DFT results

compound  symmetry  case  functional  remark  result  measured
LiIrGa2  Fm-3m, no. 225  -  BLYP  -  density of electronic states g(E) within roughly 0.2 eV on either side of the Fermi level 0.440 states/eV per atom; ⟨v_F⟩ 7.299 10⁵ m/s  -
ordered MnS0.5Te0.5  P-6m2, no. 187  applied [11-20]–[0001] shear of +3.6%  DFT-PBE  doubtful  density of electronic states g(E) within roughly 0.2 eV on either side of the Fermi level 0.134 states/eV per atom  -
ZrMoN2  P-6m2, no. 187  -  PW91  -  density of electronic states g(E) within roughly 0.2 eV on either side of the Fermi level 0.268 states/eV per atom; ⟨v_F⟩ 2.346 10⁵ m/s  -
NiSi2  Fm-3m  -2% uniaxial strain along [001]  DFT-PBE  -  density of electronic states g(E) within roughly 0.2 eV on either side of the Fermi level 0.293 states/eV per atom; ⟨v_F⟩ 6.524 10⁵ m/s  -
AgLiMnS2  I-4m2, no. 119  -  DFT-PBEsol  not the ground state  density of electronic states g(E) within roughly 0.2 eV on either side of the Fermi level 0.302 states/eV per atom; spin polarisation of the electronic states near the Fermi level 20.02 %; maximum atom-resolved spin moment 3.863 Bohr magnetons  -
MoRh  R-3m, no. 166  -  DFT-PBE  -  density of electronic states g(E) within roughly 0.2 eV on either side of the Fermi level 0.943 states/eV per atom; ⟨v_F⟩ 5.832 10⁵ m/s; Drude ħω_p (rms average over x, y and z) 8.119 eV; ħω_p,ab 8.626 eV; Drude plasma energy ħω_p along the c axis 6.997 eV; (ρλ)_avg over directions 5.104 10⁻¹⁶ Ω m²  -
ordered CoNiSi0.5Ge1.5  Pm, no. 6  -3% [010] uniaxial strain  DFT (r2SCAN)  -  density of electronic states g(E) within roughly 0.2 eV on either side of the Fermi level 0.357 states/eV per atom  -
TiNbSiGe  Pmmm  -  DFT-PBEsol  -  density of electronic states g(E) within roughly 0.2 eV on either side of the Fermi level 0.557 states/eV per atom  -
rock-salt ZrC  Fm-3m, no. 225  -  DFT-PBEsol  -  density of electronic states g(E) within roughly 0.2 eV on either side of the Fermi level 0.154 states/eV per atom; ⟨v_F⟩ 5.583 10⁵ m/s; G_H 171.0 GPa; Young's modulus (Voigt–Reuss–Hill average) 413.5 GPa; elastic stiffness constant C11 499.2 GPa; elastic stiffness constant C12 105.2 GPa  shear modulus 178 GPa (B1, 300 K), Young's modulus 390 GPa (293 K), C11 472 GPa (cubic, single crystal, 298 K), C12 98.7 GPa (single crystal, 298 K, carbon-deficient, ZrC0.89 to ZrC0.94)
CoNiSi2  Pmm2  -  DFT-PBEsol  -  density of electronic states g(E) within roughly 0.2 eV on either side of the Fermi level 0.394 states/eV per atom; ⟨v_F⟩ 3.734 10⁵ m/s; spin polarisation of the electronic states near the Fermi level -27.62 %; maximum atom-resolved spin moment 0.327 Bohr magnetons  -
TaCrMo2N4  P-6m2, no. 187  -0.75% [11-20] uniaxial strain  DFT (r2SCAN)  -  density of electronic states g(E) within roughly 0.2 eV on either side of the Fermi level 0.475 states/eV per atom; energy difference ΔE with respect to the unstrained lattice 0.901 meV per atom; uniaxial stress (tension positive) -3.925 GPa  -
TiMo6Al  Pm-3  -1.5% uniaxial strain along [111]  DFT-PBE  -  density of electronic states g(E) within roughly 0.2 eV on either side of the Fermi level 0.708 states/eV per atom; energy difference ΔE with respect to the unstrained lattice 2.294 meV per atom; uniaxial stress (tension positive) -3.001 GPa  -
PbSiGe2  Pmm2  -0.8% uniaxial strain along [100]  PBE+SOC  -  density of electronic states g(E) within roughly 0.2 eV on either side of the Fermi level 0.083 states/eV per atom  -
MnGa2GeO6  P-6m2, no. 187  -  DFT-PBE  -  density of electronic states g(E) within roughly 0.2 eV on either side of the Fermi level 0.126 states/eV per atom; spin polarisation of the electronic states near the Fermi level 19.79 %; maximum atom-resolved spin moment 3.373 Bohr magnetons  -
AuGaO2  P3m1, no. 156  -  DFT-PBE  doubtful  density of electronic states g(E) within roughly 0.2 eV on either side of the Fermi level 0.330 states/eV per atom  -
PtPd2NiGe4  Pm, no. 6  -2.25% (001) biaxial strain  RPBE  -  density of electronic states g(E) within roughly 0.2 eV on either side of the Fermi level 0.352 states/eV per atom  -
L12 Pt3Zn  Pm-3m, no. 221  fixed Pt3Ag cell  PW91  -  density of electronic states g(E) within roughly 0.2 eV on either side of the Fermi level 1.051 states/eV per atom; G_H 50.48 GPa; Young's modulus (Voigt–Reuss–Hill average) 136.6 GPa; elastic stiffness constant C11 199.5 GPa; elastic stiffness constant C12 132.7 GPa; elastic stiffness constant C44 66.64 GPa  -
Ni3Sn2Sb2  C2/m, no. 12  -  DFT (LDA)  -  density of electronic states g(E) within roughly 0.2 eV on either side of the Fermi level 0.403 states/eV per atom  -
RuNiAl3  I4mm, no. 107  -  r2SCAN+rVV10  -  density of electronic states g(E) within roughly 0.2 eV on either side of the Fermi level 0.302 states/eV per atom  -
Ir4SiGe  P-6m2  -  DFT-PBE  -  density of electronic states g(E) within roughly 0.2 eV on either side of the Fermi level 0.481 states/eV per atom  -
ordered Sn0.5Si1.5GeC  Cm, no. 8  -  GFN1-xTB (tight binding)  -  density of electronic states g(E) within roughly 0.2 eV on either side of the Fermi level 0.067 states/eV per atom  -
PtSbTe3  R-3m, no. 166  -  LDA (VWN)  -  density of electronic states g(E) within roughly 0.2 eV on either side of the Fermi level 0.500 states/eV per atom  -
CdWMoO6  -  2D sheet  DFT-PBEsol  -  density of electronic states g(E) within roughly 0.2 eV on either side of the Fermi level 0.385 states/eV per atom  -
WZrS4  -  2D sheet, fixed WMoS4 cell  DFT-PBEsol  -  density of electronic states g(E) within roughly 0.2 eV on either side of the Fermi level 0.546 states/eV per atom  -
TaReS2Se2  P3m1, no. 156  -  revPBE  -  density of electronic states g(E) within roughly 0.2 eV on either side of the Fermi level 0.761 states/eV per atom  -
Ti5C2N3  R-3m, no. 166  -2% (0001) biaxial strain  MS2  -  density of electronic states g(E) within roughly 0.2 eV on either side of the Fermi level 0.304 states/eV per atom; energy difference ΔE with respect to the unstrained lattice 16.17 meV per atom; mean in-plane stress σ_∥ (positive = tensile) -13.03 GPa  -
Tb2BiO2  I4/mmm, no. 139  +3% (100) biaxial strain, out-of-plane dimension fixed  WC  -  density of electronic states g(E) within roughly 0.2 eV on either side of the Fermi level 2.297 states/eV per atom; spin polarisation of the electronic states near the Fermi level -94.30 %; maximum atom-resolved spin moment 5.824 Bohr magnetons  -
Ce2BiO2  I4/mmm, no. 139  -  revPBE  -  density of electronic states g(E) within roughly 0.2 eV on either side of the Fermi level 1.896 states/eV per atom; spin polarisation of the electronic states near the Fermi level 89.19 %; maximum atom-resolved spin moment 0.557 Bohr magnetons  -
HfReS2Se2  P3m1, no. 156  fixed MoReS2Se2 cell  PBE+D3(BJ)  -  density of electronic states g(E) within roughly 0.2 eV on either side of the Fermi level 0.831 states/eV per atom  -
PbGe2C  R3m  -  DFT-PBEsol  -  density of electronic states g(E) within roughly 0.2 eV on either side of the Fermi level 0.113 states/eV per atom  -
IrCuAl2  Cmme, no. 67  +1.2% (010) biaxial strain  DFT-PBE  -  density of electronic states g(E) within roughly 0.2 eV on either side of the Fermi level 0.086 states/eV per atom  -
HfWO5  Amm2, no. 38  -  PW91  -  density of electronic states g(E) within roughly 0.2 eV on either side of the Fermi level 0.094 states/eV per atom  -